## InZn3Sr4 [Pmm2, #25]
r2SCAN results
stiffness coefficient c11: 55.7 GPa
stiffness coefficient c12: 22.6 GPa
stiffness coefficient c13: 18.3 GPa
stiffness coefficient c22: 29.3 GPa
stiffness coefficient c23: 23.0 GPa
stiffness coefficient c33: 33.9 GPa

## CaSr6Ba [C2/m, #12]
r2SCAN results
stiffness coefficient c11: 14.1 GPa
stiffness coefficient c12: 10.8 GPa
stiffness coefficient c13: 9.0 GPa
stiffness coefficient c22: 21.0 GPa
stiffness coefficient c23: 3.6 GPa
stiffness coefficient c33: 22.3 GPa

## Fe4MoTa [P-3m1, #164]
r2SCAN results
stiffness coefficient c11: 355 GPa
stiffness coefficient c12: 127 GPa
stiffness coefficient c13: 117 GPa
stiffness coefficient c33: 352 GPa
stiffness coefficient c44: 90.7 GPa
stiffness coefficient c14: 9.3 GPa

## Pd2CaGe [Cmcm, #63]
r2SCAN results
stiffness coefficient c44: 15.4 GPa
stiffness coefficient c55: 49.4 GPa
stiffness coefficient c66: 33.6 GPa

## Al2GaCuIr2Ti3 [Amm2, #38]
r2SCAN results
stiffness coefficient c11: 266 GPa
stiffness coefficient c12: 125 GPa
stiffness coefficient c13: 114 GPa
stiffness coefficient c22: 297 GPa
stiffness coefficient c23: 129 GPa
stiffness coefficient c33: 308 GPa

## TiTa3Mn4 [P4/mmm]
r2SCAN results
stiffness coefficient c11: 443 GPa
stiffness coefficient c12: 126 GPa
stiffness coefficient c13: 116 GPa
stiffness coefficient c33: 435 GPa
stiffness coefficient c44: 69.0 GPa
stiffness coefficient c66: 78.1 GPa

## AgCaSb [Pnma, #62]
r2SCAN results
stiffness coefficient c44: 37.3 GPa
stiffness coefficient c55: 23.0 GPa
stiffness coefficient c66: 24.1 GPa

## AuPd2NiBa6 [R3, #146]
r2SCAN results
stiffness coefficient c15: -1.2 GPa

## CaY3Mg6 [P21/m]
r2SCAN results
stiffness coefficient c11: 79.9 GPa
stiffness coefficient c12: 21.9 GPa
stiffness coefficient c13: 14.5 GPa
stiffness coefficient c22: 82.9 GPa
stiffness coefficient c23: 10.5 GPa
stiffness coefficient c33: 90.3 GPa

## CaAg2 [Imma]
r2SCAN results
stiffness coefficient c11: 88.6 GPa
stiffness coefficient c12: 32.7 GPa
stiffness coefficient c13: 64.2 GPa
stiffness coefficient c22: 72.5 GPa
stiffness coefficient c23: 35.4 GPa
stiffness coefficient c33: 88.0 GPa

## MgFeVP4O14 [P1, #1]
r2SCAN+U results
stiffness coefficient c24: -5.8 GPa
stiffness coefficient c25: 5.2 GPa
stiffness coefficient c26: 9.7 GPa
stiffness coefficient c34: 3.3 GPa
stiffness coefficient c35: 5.2 GPa
stiffness coefficient c36: 23.0 GPa

## In2Y2SeS3 [P3m1, #156]
r2SCAN+rVV10 results
stiffness coefficient c11: 80.4 GPa
stiffness coefficient c12: 27.7 GPa
stiffness coefficient c13: 26.7 GPa
stiffness coefficient c33: 87.5 GPa
stiffness coefficient c44: 22.4 GPa
stiffness coefficient c14: -0.8 GPa

## CdHoCsTe3 [Cmcm, #63]
r2SCAN+rVV10 results
stiffness coefficient c44: 9.2 GPa
stiffness coefficient c55: 18.5 GPa
stiffness coefficient c66: 14.9 GPa

## ZnAuIrTi [P4mm, #99]
r2SCAN results
stiffness coefficient c11: 268 GPa
stiffness coefficient c12: 119 GPa
stiffness coefficient c13: 139 GPa
stiffness coefficient c33: 216 GPa
stiffness coefficient c44: 78.5 GPa
stiffness coefficient c66: 70.3 GPa

## SnInAg2 [Amm2, #38]
r2SCAN results
stiffness coefficient c44: 12.5 GPa
stiffness coefficient c55: 15.5 GPa
stiffness coefficient c66: 27.9 GPa

## InPd2Tb2 [P4/mbm, #127]
r2SCAN results
stiffness coefficient c11: 130 GPa
stiffness coefficient c12: 76.7 GPa
stiffness coefficient c13: 75.5 GPa
stiffness coefficient c33: 124 GPa
stiffness coefficient c44: 44.4 GPa
stiffness coefficient c66: 41.4 GPa

## YAgAl3 [I-4m2]
r2SCAN results
stiffness coefficient c11: 136 GPa
stiffness coefficient c12: 49.2 GPa
stiffness coefficient c13: 58.9 GPa
stiffness coefficient c33: 163 GPa
stiffness coefficient c44: 57.5 GPa
stiffness coefficient c66: 49.8 GPa

## Ni2ErB2 [C2/c, #15]
r2SCAN results
stiffness coefficient c46: -19.9 GPa

## Y4SiPS2 [P2/m, #10]
r2SCAN results
stiffness coefficient c46: 17.2 GPa

## NbVSe4 [P2/m]
r2SCAN+rVV10 results
stiffness coefficient c44: 8.4 GPa
stiffness coefficient c55: 6.6 GPa
stiffness coefficient c66: 45.6 GPa
stiffness coefficient c15: 1.1 GPa
stiffness coefficient c25: 1.2 GPa
stiffness coefficient c35: 0.5 GPa

## Al4Cu2Ca3 [C2/m, #12]
r2SCAN results
stiffness coefficient c44: 34.6 GPa
stiffness coefficient c55: 16.6 GPa
stiffness coefficient c66: 28.7 GPa
stiffness coefficient c15: 12.2 GPa
stiffness coefficient c25: -13.3 GPa
stiffness coefficient c35: 0.4 GPa

## FeAs2O6 [C2/m, #12]
r2SCAN+U results
stiffness coefficient c11: 381 GPa
stiffness coefficient c12: 158 GPa
stiffness coefficient c13: 76.6 GPa
stiffness coefficient c22: 382 GPa
stiffness coefficient c23: 72.4 GPa
stiffness coefficient c33: 199 GPa

## La2CuSn6 [Amm2]
r2SCAN results
stiffness coefficient c11: 96.4 GPa
stiffness coefficient c12: 42.3 GPa
stiffness coefficient c13: 35.5 GPa
stiffness coefficient c22: 115 GPa
stiffness coefficient c23: 33.5 GPa
stiffness coefficient c33: 129 GPa

## Y2Na2B2TeO10 [P2_1/c, #14]
r2SCAN results
stiffness coefficient c11: 164 GPa
stiffness coefficient c12: 83.6 GPa
stiffness coefficient c13: 64.1 GPa
stiffness coefficient c22: 191 GPa
stiffness coefficient c23: 66.2 GPa
stiffness coefficient c33: 198 GPa

## La2B3C2 [P2/m]
r2SCAN results
stiffness coefficient c44: 7.0 GPa
stiffness coefficient c55: 15.1 GPa
stiffness coefficient c66: 75.8 GPa
stiffness coefficient c15: 0.2 GPa
stiffness coefficient c25: -12.9 GPa
stiffness coefficient c35: 54.6 GPa

## CoLaC2 [Cc, #9]
r2SCAN results
stiffness coefficient c46: 5.2 GPa

## La4V5Si4O22 [P-1]
r2SCAN+U results
stiffness coefficient c24: 2.0 GPa
stiffness coefficient c25: 2.7 GPa
stiffness coefficient c26: 1.7 GPa
stiffness coefficient c34: 1.6 GPa
stiffness coefficient c35: 0.5 GPa
stiffness coefficient c36: -0.8 GPa

## C11H11CdN3O8 [P-1]
r2SCAN+rVV10 results
stiffness coefficient c44: 9.9 GPa
stiffness coefficient c55: 11.7 GPa
stiffness coefficient c66: 20.5 GPa
stiffness coefficient c14: 3.3 GPa
stiffness coefficient c15: -0.5 GPa
stiffness coefficient c16: -16.1 GPa

## germanium tetrafluoride (GeF4) [I-43m, #217]
r2SCAN+rVV10 results
stiffness coefficient c11: 17.2 GPa
stiffness coefficient c12: 13.0 GPa
stiffness coefficient c44: 9.1 GPa

## Mn3WHf2 [R-3m, #166]
r2SCAN results
stiffness coefficient c11: 295 GPa
stiffness coefficient c12: 92.7 GPa
stiffness coefficient c13: 111 GPa
stiffness coefficient c33: 333 GPa
stiffness coefficient c44: 72.1 GPa
stiffness coefficient c14: 0.8 GPa

## EuLiAsS3 [P2_1/c, #14]
r2SCAN results
stiffness coefficient c46: 5.1 GPa

## Ba2SeS [Pmmn]
r2SCAN+rVV10 results
stiffness coefficient c11: 75.2 GPa
stiffness coefficient c12: 15.1 GPa
stiffness coefficient c13: 40.4 GPa
stiffness coefficient c22: 100 GPa
stiffness coefficient c23: 15.0 GPa
stiffness coefficient c33: 75.1 GPa